Crystal  Symmetry  System  Method  Result
YAgTe2  P-42_1m, tetragonal  temperature: 300  derived from AMSET without the carriers' screening of phonons (r2SCAN's bands fitted to HSE06's, with spin-orbit coupling), and from the phonons' Boltzmann equation (r2SCAN+rVV10)  maximum p-type thermoelectric figure of merit at 600 K (κL scaled from 300 K) 0.68
TiNi3  P6_3/mmc, hexagonal  -  DFT (r2SCAN)  G 94 GPa; tensile modulus 246 GPa
TiAlGe  Cmcm, orthorhombic  spin-orbit: if heavy  phonons alone in r2SCAN, at 300 K  phonon-limited electrical resistivity at 300 K (r2SCAN, including any spin-orbit correction) 17.86 micro-ohm cm; electron mean free path λ at 300 K (r2SCAN, with any SOC correction) 9.3 nm
schiavinatoite (NbBO4)  -  temperature: 300  hybrid DFT (HSE06)  lattice thermal conductivity along the c axis at 300 K (BTE, HSE06) 49.45 W/(m·K)
caesium tetrachloromercurate (Cs2HgCl4)  P2_12_12, orthorhombic  -  DD-r2SCANH with spin-orbit coupling  calculated electronic band gap 6.07 eV
(113) NbVZn4Ga2 surface  P4/mmm, tetragonal  -  DFT (r2SCAN)  surface energy γ 1.74 J m⁻²
Pb2Ru2O7  Ima2, orthorhombic  -  DFT (r2SCAN)  net spin moment 0.00 μ_B/atom
Na6LaSb3  R-3m, rhombohedral  temperature: 300  DFT (r2SCAN)  lattice thermal conductivity along the most conductive direction at 300 K (BTE, r2SCAN) 0.85 W/(m·K); isotopically pure average lattice thermal conductivity at 300 K (r2SCAN, BTE) 0.80 W/(m·K); r2SCAN BTE 4ph share of heat-carrying phonon scattering at T = 300 K 20.0 %; phonon mean-free-path at a normalised accumulated thermal conductivity of 0.5 at 300 K (Peierls–Boltzmann equation, r²SCAN) 5.6 nm; lattice thermal conductivity along the a axis at 300 K from the Boltzmann transport equation with r2SCAN 0.85 W/(m·K); BTE-calculated b-direction phonon thermal conductivity κph at 300 K in r2SCAN 0.85 W/(m·K)
Ti3V2Sn3  P63/mcm  (10-10) surface  DFT (r2SCAN)  work function 4.69 eV
ReCoSi3  Pbcn, orthorhombic  -  DFT (r2SCAN)  atomic volume 13.1 Å^3/atom
NaLiAlBTe4  I-4, tetragonal  -  B3LYP  static dielectric constant ε0 8.2
cubic SrVO3  Pm-3m  -  DFT (r2SCAN)  density ρ 5.47 g cm⁻³; decomposition energy ΔEd (compound minus competing phases) -15 meV per atom; cohesive energy 6.04 eV per atom; N(EF) 0.27 per eV per atom